Computed values

LiMnVO<sub>4</sub> (space group Cmcm, no. 63), temperature: 300, mass of: Li, mass: 63.5
functional: Boltzmann equation in PET-OMat, on a structure that the potential relaxed and DFT didn't, with Li's mass set to 63.5
κ<sub>C</sub>/(κ<sub>P</sub> + κ<sub>C</sub>) at T = 300 K (MLIP-based phonon BTE, mass substitution on one element): 14.78 %
four-phonon scattering fraction for heat-carrying phonons at 300 K (BTE, MLIP, one element's mass changed): 12.7 %
phonon MFP at 50% κ<sub>L</sub> accumulation at 300 K from the MLIP-based BTE with the atomic mass of one element modified: 12.3 nm
a-axis lattice thermal conductivity at 300 K (BTE, machine-learned potential, atomic mass of one element modified): 2.09 W/(m K)
κ<sub>ph</sub>,b (300 K, BTE with an ML potential, modified mass for one atomic species): 3.01 W/(m K)
phonon thermal conductivity in the c direction at 300 K from the Boltzmann transport equation using a machine-learned interatomic potential, with one element's mass altered: 3.10 W/(m K)

La<sub>3</sub>BiO<sub>7</sub> (space group P-1, no. 2), temperature: 300, mass of: La, mass: 209.0
functional: Boltzmann equation in PET-MAD, on a structure that the potential relaxed and DFT didn't, with La's mass set to 209
κ<sub>C</sub>/(κ<sub>P</sub> + κ<sub>C</sub>) at T = 300 K (MLIP-based phonon BTE, mass substitution on one element): 15.66 %
four-phonon scattering fraction for heat-carrying phonons at 300 K (BTE, MLIP, one element's mass changed): 6.8 %
phonon MFP at 50% κ<sub>L</sub> accumulation at 300 K from the MLIP-based BTE with the atomic mass of one element modified: 30.0 nm
a-axis lattice thermal conductivity at 300 K (BTE, machine-learned potential, atomic mass of one element modified): 2.66 W/(m K)
κ<sub>ph</sub>,b (300 K, BTE with an ML potential, modified mass for one atomic species): 2.57 W/(m K)
phonon thermal conductivity in the c direction at 300 K from the Boltzmann transport equation using a machine-learned interatomic potential, with one element's mass altered: 2.86 W/(m K)

Mg<sub>3</sub>As<sub>2</sub>O<sub>8</sub> (space group P2<sub>1</sub>/c, no. 14), temperature: 300, mass of: Mg, mass: 51.7
functional: Boltzmann equation in PET-MAD, on a structure that the potential relaxed and DFT didn't, with Mg's mass set to 51.7
κ<sub>C</sub>/(κ<sub>P</sub> + κ<sub>C</sub>) at T = 300 K (MLIP-based phonon BTE, mass substitution on one element): 6.57 %
four-phonon scattering fraction for heat-carrying phonons at 300 K (BTE, MLIP, one element's mass changed): 4.7 %
phonon MFP at 50% κ<sub>L</sub> accumulation at 300 K from the MLIP-based BTE with the atomic mass of one element modified: 26.2 nm
a-axis lattice thermal conductivity at 300 K (BTE, machine-learned potential, atomic mass of one element modified): 6.47 W/(m K)
κ<sub>ph</sub>,b (300 K, BTE with an ML potential, modified mass for one atomic species): 4.35 W/(m K)
phonon thermal conductivity in the c direction at 300 K from the Boltzmann transport equation using a machine-learned interatomic potential, with one element's mass altered: 5.12 W/(m K)

In<sub>3</sub>GaO<sub>6</sub> (space group Ia-3, no. 206), temperature: 300, mass of: Ga, mass: 50.9
functional: Boltzmann equation in PET-MAD, on a structure that the potential relaxed and DFT didn't, with Ga's mass set to 50.9
κ<sub>C</sub>/(κ<sub>P</sub> + κ<sub>C</sub>) at T = 300 K (MLIP-based phonon BTE, mass substitution on one element): 12.73 %
four-phonon scattering fraction for heat-carrying phonons at 300 K (BTE, MLIP, one element's mass changed): 3.0 %
phonon MFP at 50% κ<sub>L</sub> accumulation at 300 K from the MLIP-based BTE with the atomic mass of one element modified: 69.2 nm
a-axis lattice thermal conductivity at 300 K (BTE, machine-learned potential, atomic mass of one element modified): 7.42 W/(m K)
κ<sub>ph</sub>,b (300 K, BTE with an ML potential, modified mass for one atomic species): 7.42 W/(m K)
phonon thermal conductivity in the c direction at 300 K from the Boltzmann transport equation using a machine-learned interatomic potential, with one element's mass altered: 7.42 W/(m K)

LaAlSe<sub>3</sub> (space group Pnma, no. 62), temperature: 300, grain: 10, mass of: Al, mass: 102.9
functional: Boltzmann equation in PET-MAD, on a structure that the potential relaxed and DFT didn't, with Al's mass set to 102.9
κ<sub>C</sub>/(κ<sub>P</sub> + κ<sub>C</sub>) at T = 300 K (MLIP-based phonon BTE, mass substitution on one element): 15.51 %
four-phonon scattering fraction for heat-carrying phonons at 300 K (BTE, MLIP, one element's mass changed): 6.4 %
phonon MFP at 50% κ<sub>L</sub> accumulation at 300 K from the MLIP-based BTE with the atomic mass of one element modified: 11.0 nm
a-axis lattice thermal conductivity at 300 K (BTE, machine-learned potential, atomic mass of one element modified): 1.32 W/(m K)
κ<sub>ph</sub>,b (300 K, BTE with an ML potential, modified mass for one atomic species): 1.73 W/(m K)
phonon thermal conductivity in the c direction at 300 K from the Boltzmann transport equation using a machine-learned interatomic potential, with one element's mass altered: 1.38 W/(m K)

Ca<sub>2</sub>Sn<sub>3</sub>O<sub>8</sub> (space group C2/m, no. 12), temperature: 300, mass of: Sn, mass: 47.9
functional: Boltzmann equation in PET-MAD, on a structure that the potential relaxed and DFT didn't, with Sn's mass set to 47.9
κ<sub>C</sub>/(κ<sub>P</sub> + κ<sub>C</sub>) at T = 300 K (MLIP-based phonon BTE, mass substitution on one element): 3.26 %
four-phonon scattering fraction for heat-carrying phonons at 300 K (BTE, MLIP, one element's mass changed): 3.4 %
phonon MFP at 50% κ<sub>L</sub> accumulation at 300 K from the MLIP-based BTE with the atomic mass of one element modified: 50.6 nm
a-axis lattice thermal conductivity at 300 K (BTE, machine-learned potential, atomic mass of one element modified): 8.15 W/(m K)
κ<sub>ph</sub>,b (300 K, BTE with an ML potential, modified mass for one atomic species): 12.85 W/(m K)
phonon thermal conductivity in the c direction at 300 K from the Boltzmann transport equation using a machine-learned interatomic potential, with one element's mass altered: 12.84 W/(m K)

Mg<sub>2</sub>GeO<sub>4</sub> (space group Fd-3m, no. 227), temperature: 300, mass of: Mg, mass: 58.7
functional: Boltzmann equation in PET-OMat, on a structure that the potential relaxed and DFT didn't, with Mg's mass set to 58.7
κ<sub>C</sub>/(κ<sub>P</sub> + κ<sub>C</sub>) at T = 300 K (MLIP-based phonon BTE, mass substitution on one element): 2.00 %
four-phonon scattering fraction for heat-carrying phonons at 300 K (BTE, MLIP, one element's mass changed): 3.0 %
phonon MFP at 50% κ<sub>L</sub> accumulation at 300 K from the MLIP-based BTE with the atomic mass of one element modified: 103.7 nm
a-axis lattice thermal conductivity at 300 K (BTE, machine-learned potential, atomic mass of one element modified): 24.31 W/(m K)
κ<sub>ph</sub>,b (300 K, BTE with an ML potential, modified mass for one atomic species): 24.31 W/(m K)
phonon thermal conductivity in the c direction at 300 K from the Boltzmann transport equation using a machine-learned interatomic potential, with one element's mass altered: 24.31 W/(m K)

MgIn<sub>2</sub>O<sub>4</sub> (space group Fd-3m, no. 227), temperature: 300, mass of: In, mass: 96.0
functional: Boltzmann equation in PET-MAD, on a structure that the potential relaxed and DFT didn't, with In's mass set to 96
κ<sub>C</sub>/(κ<sub>P</sub> + κ<sub>C</sub>) at T = 300 K (MLIP-based phonon BTE, mass substitution on one element): 2.49 %
four-phonon scattering fraction for heat-carrying phonons at 300 K (BTE, MLIP, one element's mass changed): 3.5 %
phonon MFP at 50% κ<sub>L</sub> accumulation at 300 K from the MLIP-based BTE with the atomic mass of one element modified: 175.6 nm
a-axis lattice thermal conductivity at 300 K (BTE, machine-learned potential, atomic mass of one element modified): 25.26 W/(m K)
κ<sub>ph</sub>,b (300 K, BTE with an ML potential, modified mass for one atomic species): 25.26 W/(m K)
phonon thermal conductivity in the c direction at 300 K from the Boltzmann transport equation using a machine-learned interatomic potential, with one element's mass altered: 25.26 W/(m K)

YSnSbO<sub>6</sub> (space group P2<sub>1</sub>/c, no. 14), temperature: 300, mass of: Sn, mass: 47.9
functional: Boltzmann equation in PET-MAD, on a structure that the potential relaxed and DFT didn't, with Sn's mass set to 47.9
κ<sub>C</sub>/(κ<sub>P</sub> + κ<sub>C</sub>) at T = 300 K (MLIP-based phonon BTE, mass substitution on one element): 7.14 %
four-phonon scattering fraction for heat-carrying phonons at 300 K (BTE, MLIP, one element's mass changed): 5.5 %
phonon MFP at 50% κ<sub>L</sub> accumulation at 300 K from the MLIP-based BTE with the atomic mass of one element modified: 35.1 nm
a-axis lattice thermal conductivity at 300 K (BTE, machine-learned potential, atomic mass of one element modified): 6.39 W/(m K)
κ<sub>ph</sub>,b (300 K, BTE with an ML potential, modified mass for one atomic species): 6.08 W/(m K)
phonon thermal conductivity in the c direction at 300 K from the Boltzmann transport equation using a machine-learned interatomic potential, with one element's mass altered: 5.71 W/(m K)

MgSc<sub>2</sub>O<sub>4</sub> (space group Fdd2, no. 43), temperature: 300, mass of: Mg, mass: 50.9
functional: Boltzmann equation in PET-MAD, on a structure that the potential relaxed and DFT didn't, with Mg's mass set to 50.9
κ<sub>C</sub>/(κ<sub>P</sub> + κ<sub>C</sub>) at T = 300 K (MLIP-based phonon BTE, mass substitution on one element): 9.99 %
four-phonon scattering fraction for heat-carrying phonons at 300 K (BTE, MLIP, one element's mass changed): 3.5 %
phonon MFP at 50% κ<sub>L</sub> accumulation at 300 K from the MLIP-based BTE with the atomic mass of one element modified: 14.7 nm
a-axis lattice thermal conductivity at 300 K (BTE, machine-learned potential, atomic mass of one element modified): 4.54 W/(m K)
κ<sub>ph</sub>,b (300 K, BTE with an ML potential, modified mass for one atomic species): 6.33 W/(m K)
phonon thermal conductivity in the c direction at 300 K from the Boltzmann transport equation using a machine-learned interatomic potential, with one element's mass altered: 8.83 W/(m K)

HgCd<sub>4</sub>Te<sub>5</sub> (space group I-4, no. 82), temperature: 300, mass of: Hg, mass: 112.4
functional: Boltzmann equation in PET-MAD, on a structure that the potential relaxed and DFT didn't, with Hg's mass set to 112.4
κ<sub>C</sub>/(κ<sub>P</sub> + κ<sub>C</sub>) at T = 300 K (MLIP-based phonon BTE, mass substitution on one element): 4.87 %
four-phonon scattering fraction for heat-carrying phonons at 300 K (BTE, MLIP, one element's mass changed): 35.9 %
phonon MFP at 50% κ<sub>L</sub> accumulation at 300 K from the MLIP-based BTE with the atomic mass of one element modified: 139.1 nm
a-axis lattice thermal conductivity at 300 K (BTE, machine-learned potential, atomic mass of one element modified): 2.96 W/(m K)
κ<sub>ph</sub>,b (300 K, BTE with an ML potential, modified mass for one atomic species): 2.96 W/(m K)
phonon thermal conductivity in the c direction at 300 K from the Boltzmann transport equation using a machine-learned interatomic potential, with one element's mass altered: 2.56 W/(m K)